First-principles data

1. SiO₂(101) surface (α-cristobalite) bearing 4.9 OH/nm² as single silanols, reaction O-AlMeCl* + H2O → O-AlCl(OH)* + CH4 (co-reactant's ligand exchange; following O-H* + AlMe2Cl → O-AlMeCl* + CH4; the grafted Al is bonded to one O and one OH of the surface), periodic surface cell, 1.63 nm²: transition-state theory on HSE06-D3(BJ)//r²SCAN+rVV10 (remark: r2SCAN+rVV10 missed its lab check on barriers) log₁₀ of the rate of crossing the barrier from the gas, per free site, in s⁻¹, at p = 1 Torr and T = 300 °C 0.7, log₁₀ of the rate of crossing the barrier from the gas, per free site, in s⁻¹, at p = 1 Torr and T = 400 °C 0.7, log10 of the rate constant in s⁻¹ from the adsorbed state at 100 °C -2.5, log10 of the rate constant in s⁻¹ from the adsorbed state at 200 °C 0.5, log10 of the rate constant in s⁻¹ from the adsorbed state at 300 °C 2.4, log10 of the rate constant in s⁻¹ from the adsorbed state at 400 °C 3.8
2. 4H-SiC, substitutional In impurity at the C site, polytype 4H, C h-site, defect charge +2, spin 2S = 3, no carrier-phonon scattering, N_def = 1×10²⁰ cm⁻³: PBEsol (partly with r²SCAN force constants) + T-matrix and Boltzmann transport (remark: the same calculation in r2SCAN missed its lab check on dopants that give free carriers; the defect's scattering is probably a little low; leaves out scattering by the defect's spin or reorientation; from a small supercell, whose images affect the defect strongly) κL (⊥ c, 300 K) 141 W m-1 K-1, κph(300 K) along c 128 W m-1 K-1
3. ZnInGaO₄ (R3m), substitutional Hf impurity at the In site, at the chemical-potential limit giving the lowest formation energy, Δμ(Hf) = -5.26 eV, Δμ(In) = -0.02 eV (elemental references): r²SCAN with HSE06 band edges (remark: not checked against measurements) formation energy at the VBM for charge state +1 -2.33 eV, energy of defect formation with the Fermi level at the gap centre -0.81 eV
4. the gas-phase reaction AlH2(OiPr) → AlH(OiPr) + H: a collision-limit estimate on r²SCAN-D4//PBE0-D3(BJ) (remark: not checked against measurements) log10 of the upper limit to the high-pressure-limit rate constant (s⁻¹) at 200 °C -20.3, log10 of the upper limit to the high-pressure-limit rate constant (s⁻¹) at 300 °C -13.9, log10 of the upper limit to the high-pressure-limit rate constant (s⁻¹) at 400 °C -9.3
5. bare Ru(0001) slab, reaction [CH3O3S]* + HfCp(NMe2)3 → NMe2* + [CH3O3S]Hf(C5H5)(NMe2)2* (HfCp(NMe2)3 = (cyclopentadienyl)tris(dimethylamido)hafnium) at a full inhibitor layer of methanesulfonic acid (bound by MeSO3H → CH3SO3* + ½ H2; 5.7 per nm²), 10 Pa gas pressure, 1.57 nm² cell: transition-state theory on r²SCAN+rVV10 (remark: not checked against measurements; from a constrained structure, not a true saddle; the final products' energy is unknown; with estimated vibrations) log10 of the net rate per site in s⁻¹ at 150 °C, ignoring competing reactions -76.1, log10 of the net rate per site in s⁻¹ at 250 °C, ignoring competing reactions -62.9, log10 of the net rate per site in s⁻¹ at 350 °C, ignoring competing reactions -53.9
6. gas-phase reaction Zr(iPr)4 → ZrH(iPr)3 + propene: r²SCAN-D4//PBE0-D3(BJ) (remark: not checked against measurements) enthalpy of reaction at 298 K 103.1 kJ mol⁻¹
7. Hf-substituted anatase TiO₂ (1 Hf on Ti sites per 8 formula units), (101) film, 0% epitaxial strain, P4̄2m structure: DFT (PBEsol) (remark: not checked against measurements) lowest zone-centre optical mode frequency (24-atom cell, LO–TO splitting neglected) 57 cm⁻¹, ω_max(Γ) (optical modes, 24-atom cell, no LO-TO splitting) 844 cm⁻¹
8. the gas-phase reaction SiH2Br2 + HF → SiH2FBr + HBr: ωB97M-V//PBE0-D3(BJ) enthalpy of reaction at 298 K -47.2 kJ mol⁻¹, reaction free energy at 298 K and 1 bar -49 kJ mol⁻¹, reaction free energy at 500 K and 1 bar -51 kJ mol⁻¹, reaction free energy at 700 K and 1 bar -52 kJ mol⁻¹